Calculated properties

With DFT (r2SCAN), we obtain for Al at the Σ7 (21-30)[0001] symmetric tilt grain boundary in hcp Ru (one solute atom per 0.61 nm²) (remark: not checked against measurements; the host has moments that may be an artifact) a free-surface segregation energy from a substitutional site in bulk Ru (negative if bound) (solute at its most stable site on either fracture surface) of -1.40 eV.

Calculations on Cu segregant at the Ti-terminated Ru(0001)/TiN(111) coincidence interface (A = 1.01 nm² per solute, coincidence lattice of 16:13 surface meshes, azimuthal rotation 13.9°, TiN strained by 0.3% and 0.3%) with DFT (r2SCAN) (remark: not checked against measurements; an idealized interface, with no sites tried inside the TiN; the conductor would break within itself first) yield a free-surface segregation energy from a substitutional site in bulk Ru (negative if bound) (solute on the TiN fracture surface) of -0.72 eV.